Within r2SCAN, Al6Ga2Fe3 in #2 is found to have a ΔH_f of -0.20 eV atom⁻¹. Within HSE06, Be5CdSe6 in #4 is found to have a ΔH_f of -0.86 eV atom⁻¹. Within r²SCANh, KHI2 in P21/m is found to have a ΔH_f of -0.85 eV atom⁻¹. Within r2SCAN, La4Si2O7S3 in #141 is found to have a ΔH_f of -3.22 eV atom⁻¹. Ga4V2O11 in R32 was studied in r²SCAN+D4, where its ΔH_f equals -2.21 eV atom⁻¹. normal spinel TiMg2O4 in #227 was studied in r²SCAN+U, where its ΔH_f equals -3.19 eV atom⁻¹. As measured, it has a formation enthalpy of -2163.3 kJ/mol (298 K). TaAsP in C2/m was studied in r2SCAN, where its ΔH_f equals -0.63 eV atom⁻¹. ScGeTe3 in #148 was studied in r²SCAN+rVV10, where its ΔH_f equals -0.77 eV atom⁻¹. Within r²SCAN+rVV10, HgAl2Te4 in Pc is found to have a ΔH_f of -0.45 eV atom⁻¹. Ag2Dy2Ba3O5Te2 in #63 was studied in r²SCAN+rVV10, where its ΔH_f equals -2.59 eV atom⁻¹. BiSbPo in #156 was studied in r²SCAN+rVV10, where its ΔH_f equals 0.01 eV atom⁻¹. TiHfCu3LiO6 in #5 was studied in r²SCAN+U, where its ΔH_f equals -2.29 eV atom⁻¹. Y3CaTe4 in #221 was studied in r²SCAN+rVV10, where its ΔH_f equals -1.62 eV atom⁻¹. YAsO3 in #14 was studied in r²SCAN+rVV10, where its ΔH_f equals -2.66 eV atom⁻¹. Y4P2S in #166 was studied in r2SCAN, where its ΔH_f equals -1.74 eV atom⁻¹. Co2MgS4 in #227 was studied in r2SCAN, where its ΔH_f equals -0.78 eV atom⁻¹.